According to RPBE//r2SCAN+rVV10, the reaction Sn(NMe2)4 → Sn(NMe2)3* + NMe2* (dissociative adsorption) on bare α-quartz SiO2(0001), closed by siloxane bridges (cell cross-section 1.44 nm² parallel to the surface) (remark: not checked against measurements) has a reactant adsorption energy (negative if bound) of 0.70 eV.

At the HSE06-D3(BJ)//r2SCAN+rVV10 level, the reaction O-H* + Ti(NMe2)4 → O-Ti(NMe2)3* + HNMe2 (first ligand exchange) on AlN(10-10) with Al-OH and N-H surface groups, one on each top Al and N atom (cell cross-section 0.93 nm² parallel to the surface) (remark: not checked against measurements) shows a reactant adsorption energy (negative if bound) of -1.03 eV.

According to RPBE//r2SCAN+rVV10, the etch step (*Si)2(*SiH)Si• + CCl4(g) → (*Si)2(*SiH)SiCl + CCl3(g) (the dangling bond taking Cl from CCl4) on H-terminated Si(100)-(2×1) (one H per dimer atom) (computational cell spanning 1.18 nm² in the surface plane) (remark: not checked against measurements) has an E_ads of the reactant (negative if bound) of 0.26 eV, a ΔE_rxn with reactants and products at infinite separation of -1.29 eV, a reaction energy from separated reactants to adsorbed products of -1.18 eV and an energy required to desorb the volatile reaction product of -0.12 eV.

At the RPBE//r2SCAN+rVV10 level, the reaction O-H* + SiI4 → O-SiI3* + HI (first ligand exchange) on hydroxylated α-Al2O3(0001) (15.3 bridging OH nm⁻²) (calculated in a cell of 1.37 square nanometers) (remark: not checked against measurements) shows an E_ads before reaction (negative = bound) of 0.26 eV, a reaction energy with reactants and products at infinite separation of 0.65 eV, a reaction energy from separated reactants to separated products at the most favorable site found of 0.85 eV, a reaction energy from isolated reactants to adsorbed products (before desorption) of 0.75 eV and an energy cost of releasing the product molecule from the surface into the gas phase of -0.09 eV.

At the rev-vdW-DF2//r2SCAN+rVV10 level, the etch step (*N)2(*NH)SiF + HCl(g) → (*N)(*NH)SiClF + *NH (HCl breaking the Si-N back bond (to *N)) on a-Si3N4 (NH2 areal density = 4.3 nm⁻², NH areal density = 4.3 nm⁻²) (reacting Si: initial d(Si-F) = 1.61 Å, d(Si-N) = 1.70, 1.78, 1.82 Å, 1.78 Å bond broken, 1.16 nm² supercell) (remark: not checked against measurements; a proton is already shared or passed in the adsorbed state; one patch of a glass that a learned potential made; one site of one small amorphous model; the surface is metastable, as it has a lower form) shows an E_ads of the reactant (negative if bound) of -1.09 eV.

According to HSE06-D3(BJ)//r2SCAN+rVV10, the ligand transfer F* + SiH4 → H* + SiH3F, which hands H to a top Li atom (originally bonded to 5 F) on LiF(100) (1.18 nm² cell) (remark: not checked against measurements) has a reactant adsorption energy before reaction (negative means binding) of -0.35 eV and a ΔE_r between separated reactants and separated products, surface in its lowest-lying structure found of 1.44 eV.

At the RPBE//r2SCAN+rVV10 level, the ligand transfer F* + SiCl4 → Cl* + SiFCl3, which hands Cl to a top Sc atom (originally bonded to 5 F) on fivefold site on the (100) surface of ScF3 (simulation cell with a 1.62 nm² cross-section parallel to the surface) (remark: not checked against measurements) shows a reactant adsorption energy before reaction (negative means binding) of 0.23 eV, a ΔE (separated reactants → separated products) of -0.14 eV, a reaction energy from the separated reactants to the adsorbed products, before desorption of 0.42 eV and a reaction energy of the product desorption step of -0.56 eV.

At the r2SCAN+rVV10 level, the etch step (*Ge)SiH3 + H2O(g) → *GeH + SiH3(OH)(g) (H2O breaking the last Si-Ge back bond) on Ge(111) with a monolayer of H (one on each outermost Ge atom) (computational cell spanning 1.25 nm² in the surface plane) (remark: not checked against measurements) shows an E_ads of the reactant (negative if bound) of -0.14 eV, a ΔE_rxn with reactants and products at infinite separation of -0.37 eV, a reaction energy from separated reactants to adsorbed products of -0.58 eV and an energy required to desorb the volatile reaction product of 0.21 eV.

According to r2SCAN+rVV10, the etch step CH3Cl(g) → CH3 (on 1 Ti) + Cl (on 1 Ti) (CH3Cl breaking its C-Cl bond) on bare TiN(100) (1.16 nm² cell) (remark: not checked against measurements; its electronic state is in doubt) has a reactant adsorption energy before reaction (negative means binding) of -0.55 eV and an E(product) − E(separated reactants) of -2.25 eV.

According to RPBE//r2SCAN+rVV10, the reaction O-H* + AlEt3 → O-AlEt2* + C2H6 (first ligand exchange) on hydroxylated monoclinic HfO2(001), with 7.6 bridging OH per nm² (1.06 nm² cell) (remark: not checked against measurements) has an E_ads before reaction (negative = bound) of 0.19 eV, a reaction energy with reactants and products at infinite separation of -1.31 eV, a reaction energy from separated reactants to separated products at the most favorable site found of -2.16 eV, a reaction energy from isolated reactants to adsorbed products (before desorption) of -1.06 eV and an energy cost of releasing the product molecule from the surface into the gas phase of -0.24 eV.

At the ωB97M-V//r2SCAN+rVV10 level, the ligand transfer F* + AlCl(CH3)2 → CH3* + AlFCl(CH3), which hands CH3 to a top Zr atom (originally bonded to 6 F) on β-ZrF4(-111) (1.80 nm² cell) (remark: not checked against measurements) shows a reactant adsorption energy before reaction (negative means binding) of -1.23 eV, a ΔE (separated reactants → separated products) of 0.49 eV, a reaction energy from the separated reactants to the adsorbed products, before desorption of -1.24 eV and a reaction energy of the product desorption step of 1.73 eV.

According to rev-vdW-DF2//r2SCAN+rVV10, the ligand transfer F* + HCOOH → HCOO* + HF, which hands HCOO to a top Al atom (originally bonded to 4 F and 2 O) on amorphous AlOF (1.39 nm² cell) (remark: not checked against measurements; one site of one small amorphous model; other bonds change too; the starting site has a lower form) has a reactant adsorption energy before reaction (negative means binding) of -1.86 eV and a reaction energy from the separated reactants to the adsorbed products, before desorption of -0.17 eV.

At the r2SCAN+rVV10 level, the reaction SnCl2(g) → SnCl2* (addition to dangling bonds; the Sn atom bridges the two sites) at the two atoms of one dimer (bare Ge and bare Ge) on otherwise Cl-covered Si(001)-2×1 (2.36 nm² cell) (remark: not checked against measurements; one of the step's bonds has already formed) shows an E_ads before reaction (negative = bound) of -0.92 eV.

At the ωB97M-V//r2SCAN+rVV10 level, the reaction PH2C(CH3)3(g) → PHC(CH3)3* + H* (dissociative adsorption; PHC(CH3)3 goes to the In atom and H to the P atom) at two bonded surface atoms (bare In and bare P) on clean cation-polar (A) InP(111)-2×2 surface (cell cross-section 1.80 nm² parallel to the surface) (remark: not checked against measurements) shows a reactant adsorption energy (negative if bound) of -0.84 eV and an energy of the product relative to the separated reactants of -0.74 eV.

At the rev-vdW-DF2//r2SCAN+rVV10 level, the reaction PH3(g) → PH2* + H* (dissociative adsorption) at the two atoms of one dimer (bare Si and bare Si) on 2×1-reconstructed 3C-SiC(001) surface, otherwise fully H-terminated (cell cross-section 1.52 nm² parallel to the surface) (remark: not checked against measurements) shows a reactant adsorption energy (negative if bound) of -1.02 eV and an energy of the product relative to the separated reactants of -2.95 eV.

At the r2SCAN+rVV10 level, the etch step CHF3(g) → CHF2 (on 1 O and 1 Ti) + F (on 1 Ti) (CHF3 breaking its C-F bond) on uncovered (110) surface of TiO2 in the rutile structure (simulation cell with a 1.15 nm² cross-section parallel to the surface) (remark: not checked against measurements; sensitive to the slab's thickness) shows a reactant adsorption energy before reaction (negative means binding) of -0.67 eV and an E(product) − E(separated reactants) of -1.88 eV.

At the r2SCAN+rVV10 level, the reaction SnH4(g) + H* → SnH3* + H2(g) (exchange with a surface group; the two bonds swap partners) at a surface Sn atom next to Ge on H-covered Ge(001)-2×1 (cell cross-section 2.56 nm² parallel to the surface) (remark: not checked against measurements) shows a reactant adsorption energy (negative if bound) of -0.24 eV, an energy of the separated products relative to the separated reactants of -0.82 eV, a reaction energy from separated reactants to adsorbed products, before desorption of -0.86 eV and an E_des (product) of 0.05 eV.

At the r2SCAN+rVV10 level, the reaction PH2C(CH3)3(g) → PHC(CH3)3* + H* (dissociative adsorption) at two atoms of one trimer (bare As and bare As) on clean InAs(111)B-(2×2) surface (cell cross-section 1.92 nm² parallel to the surface) (remark: not checked against measurements) shows a reactant adsorption energy (negative if bound) of -0.43 eV and an energy of the product relative to the separated reactants of -0.30 eV.

At the r2SCAN+rVV10 level, the ligand transfer Cl* + Al(CH3)3 → CH3* + AlCl(CH3)2, which hands CH3 to a top Co atom (originally bonded to 5 Cl) on (10-14) surface of CoCl2 (simulation cell with a 1.49 nm² cross-section parallel to the surface) (remark: not checked against measurements) shows a reactant adsorption energy before reaction (negative means binding) of -1.08 eV and a ΔE (separated reactants → separated products) of 0.63 eV.

According to RPBE//r2SCAN+rVV10, the ligand transfer F* + TiCl4 → Cl* + TiFCl3, which hands Cl to a top Zr atom (originally bonded to 5 F and 3 O; already with 1 Cl in place of as many F) on fluorinated monoclinic ZrO2(-111), with 18.0 F per nm² (1.33 nm² cell) (remark: not checked against measurements; the starting surface has a lower form; the surface is metastable, as it has a lower form) has a reactant adsorption energy before reaction (negative means binding) of 0.35 eV and a reaction energy from the separated reactants to the adsorbed products, before desorption of 1.64 eV.

At the r2SCAN+rVV10 level, the reaction GaMe3 → GaMe2* + Me* (dissociative adsorption) on bare Ta(110) (1.23 nm² cell) (remark: not checked against measurements) shows a reactant adsorption energy (negative if bound) of -2.16 eV and an energy of the product relative to the separated reactants of -3.23 eV.

At the rev-vdW-DF2//r2SCAN+rVV10 level, the ligand transfer Cl* + BBr3 → Br* + BClBr2, which hands Br to a top Mg atom (originally bonded to 5 Cl) on (10-14) surface of MgCl2 (simulation cell with a 1.56 nm² cross-section parallel to the surface) (remark: not checked against measurements) shows a reactant adsorption energy before reaction (negative means binding) of -0.55 eV, a ΔE (separated reactants → separated products) of -0.10 eV, a reaction energy from the separated reactants to the adsorbed products, before desorption of -0.42 eV and a reaction energy of the product desorption step of 0.32 eV.

According to RPBE//r2SCAN+rVV10, the ligand transfer F* + AlCl(CH3)2 → CH3* + AlFCl(CH3), which hands CH3 to the added Al atom (originally bonded to 5 F; already with 1 CH3 in place of as many F) on α-AlF3(01-12) with one extra AlF3 formula unit (simulation cell with a 1.92 nm² cross-section parallel to the surface) (remark: not checked against measurements) has a reactant adsorption energy before reaction (negative means binding) of -0.98 eV, a ΔE (separated reactants → separated products) of 0.10 eV, a reaction energy from the separated reactants to the adsorbed products, before desorption of -1.57 eV and a reaction energy of the product desorption step of 1.67 eV.

According to HSE06-D3(BJ)//r2SCAN+rVV10, the ligand transfer F* + AlCl(CH3)2 → CH3* + AlFCl(CH3), which hands CH3 to a top In atom (originally bonded to 6 F; already with 2 CH3 in place of as many F) on (01-12) surface of InF3 (simulation cell with a 1.17 nm² cross-section parallel to the surface) (remark: not checked against measurements) has a reactant adsorption energy before reaction (negative means binding) of -2.60 eV.

At the r2SCAN+rVV10 level, the reaction AsH2C(CH3)3(g) + Cl* → AsHC(CH3)3* + HCl(g) (exchange with a surface group; the molecule's H atom bonds to the surface group's Cl atom, and the rest of the molecule stays on the surface) at a surface Ga atom at the trench's edge on otherwise clean GaAs(001)-β2(2×4) surface (neighbouring As atom carrying H, lateral cell area 2.55 nm²) (remark: not checked against measurements) shows a reactant adsorption energy (negative if bound) of -1.17 eV, an energy of the separated products relative to the separated reactants of 0.30 eV, a reaction energy from separated reactants to adsorbed products, before desorption of -0.27 eV and an E_des (product) of 0.58 eV.

At the rev-vdW-DF2//r2SCAN+rVV10 level, the reaction N2H4(g) + C2H5* → N2H3* + C2H6(g) (exchange with a surface group; the molecule's H atom bonds to the surface group's C atom, and the rest of the molecule stays on the surface) at a surface Ga atom on otherwise H-covered GaN(0001) (H on three top atoms in four, a neighbouring Ga bears H, 1.05 nm² cell) (remark: not checked against measurements) shows a reactant adsorption energy (negative if bound) of -1.73 eV, an energy of the separated products relative to the separated reactants of -0.64 eV, a reaction energy from separated reactants to adsorbed products, before desorption of -0.64 eV and an E_des (product) of 0.00 eV.

At the HSE06-D3(BJ)//r2SCAN+rVV10 level, the reaction O-H* + SiH3(NiPr2) → O-SiH3* + HNiPr2 (first ligand exchange) on hydroxylated MgO(111), with 13.1 bridging OH per nm² (0.91 nm² cell) (remark: not checked against measurements) shows an E_ads before reaction (negative = bound) of -0.73 eV, a reaction energy with reactants and products at infinite separation of -1.31 eV, a reaction energy from isolated reactants to adsorbed products (before desorption) of -1.90 eV and an energy cost of releasing the product molecule from the surface into the gas phase of 0.59 eV.